DFT results

formula & symmetry & method & remark & result \\
\hline
FeKRb$_{2}$F$_{6}$ & Fm$\bar{3}$m & r²SCAN+U & - & ∂E$_{g}$/∂p -16.7 meV/GPa; calculated V(dE_g/dV) 0.70 eV; calculated volume deformation potential of the minimum direct band gap -2.13 eV; volume dependence of the magnetic moment, ∂ln m/∂ln V 0.00; hydrostatic bulk modulus 42.0 GPa \\
C$_{5}$H$_{8}$BF$_{3}$N$_{2}$ & P2$_{1}$/m & r²SCAN+rVV10 & - & ∂E$_{g}$/∂p -186 meV/GPa; calculated V(dE_g/dV) 2.62 eV; calculated volume deformation potential of the minimum direct band gap 2.60 eV; hydrostatic bulk modulus 14.1 GPa \\
SnCu$_{2}$Tl$_{2}$S$_{4}$ & Ibam & r2SCAN & - & ∂E$_{g}$/∂p -21.9 meV/GPa; calculated V(dE_g/dV) 0.83 eV; calculated volume deformation potential of the minimum direct band gap -0.40 eV; hydrostatic bulk modulus 37.8 GPa \\
CeSO$_{5}$H & P2$_{1}$/c & r²SCAN+U & - & ∂E$_{g}$/∂p -7.6 meV/GPa; calculated V(dE_g/dV) 0.63 eV; calculated volume deformation potential of the minimum direct band gap 0.54 eV; volume dependence of the magnetic moment, ∂ln m/∂ln V 0.01; hydrostatic bulk modulus 82.4 GPa \\
X2-Er2SiO5 & C2/c & r2SCAN & 4f levels left out & ∂E$_{g}$/∂p 57.1 meV/GPa; calculated V(dE_g/dV) -5.60 eV; calculated volume deformation potential of the minimum direct band gap -5.76 eV; hydrostatic bulk modulus 98.1 GPa \\
C₄H₅AgN₂ & P2₁/c, #14 & r²SCAN+rVV10 & - & ∂E$_{g}$/∂p -160 meV/GPa; calculated V(dE_g/dV) 2.91 eV; calculated volume deformation potential of the minimum direct band gap 1.91 eV; hydrostatic bulk modulus 18.3 GPa \\
CoH$_{10}$P$_{4}$O$_{16}$ & P$\bar{1}$ & r²SCAN+U+rVV10 & - & ∂E$_{g}$/∂p -19.9 meV/GPa; calculated V(dE_g/dV) 0.66 eV; calculated volume deformation potential of the minimum direct band gap 0.70 eV; volume dependence of the magnetic moment, ∂ln m/∂ln V -0.01; hydrostatic bulk modulus 33.4 GPa \\
AlSrSiN$_{3}$ & P2$_{1}$ & r2SCAN & - & ∂E$_{g}$/∂p -0.7 meV/GPa; calculated V(dE_g/dV) 0.12 eV; calculated volume deformation potential of the minimum direct band gap -1.43 eV; hydrostatic bulk modulus 172 GPa \\
Pb$_{2}$Sb$_{2}$S$_{5}$ & Pnma & r²SCAN+rVV10 & - & ∂E$_{g}$/∂p -32.1 meV/GPa; calculated V(dE_g/dV) 1.08 eV; calculated volume deformation potential of the minimum direct band gap 0.80 eV; hydrostatic bulk modulus 33.6 GPa \\
AgSbS & Pnma & r²SCAN+rVV10 & - & ∂E$_{g}$/∂p -58.4 meV/GPa; calculated V(dE_g/dV) 2.92 eV; calculated volume deformation potential of the minimum direct band gap 0.67 eV; hydrostatic bulk modulus 49.9 GPa \\
Ti8O13 & R-3 & r²SCAN+U & - & ∂E$_{g}$/∂p -9.8 meV/GPa; calculated V(dE_g/dV) 1.58 eV; calculated volume deformation potential of the minimum direct band gap 1.64 eV; volume dependence of the magnetic moment, ∂ln m/∂ln V 0.33; hydrostatic bulk modulus 162 GPa \\
GdRbO$_{2}$ & R$\bar{3}$m & r2SCAN & - & ∂E$_{g}$/∂p -5.8 meV/GPa; calculated V(dE_g/dV) 0.47 eV; calculated volume deformation potential of the minimum direct band gap 0.52 eV; volume dependence of the magnetic moment, ∂ln m/∂ln V 0.01; hydrostatic bulk modulus 82.4 GPa \\
ZnBr$_{2}$·2H$_{2}$O & Immm & r²SCAN+rVV10 & - & ∂E$_{g}$/∂p 27.6 meV/GPa; calculated V(dE_g/dV) -0.53 eV; calculated volume deformation potential of the minimum direct band gap -0.53 eV; hydrostatic bulk modulus 19.0 GPa \\
K$_{2}$SbCl$_{3}$F$_{2}$ & P2$_{1}$2$_{1}$2$_{1}$ & r2SCAN & - & ∂E$_{g}$/∂p -0.2 meV/GPa; calculated V(dE_g/dV) 0.00 eV; calculated volume deformation potential of the minimum direct band gap -0.05 eV; hydrostatic bulk modulus 16.9 GPa \\
Nb4P2S21 & C2 & r²SCAN+rVV10 & - & ∂E$_{g}$/∂p -48.7 meV/GPa; calculated V(dE_g/dV) 0.83 eV; calculated volume deformation potential of the minimum direct band gap 0.83 eV; hydrostatic bulk modulus 17.1 GPa \\
AlInSrF$_{6}$ & P312 & r2SCAN & - & ∂E$_{g}$/∂p -152 meV/GPa; calculated V(dE_g/dV) 3.44 eV; calculated volume deformation potential of the minimum direct band gap 3.20 eV; hydrostatic bulk modulus 22.6 GPa \\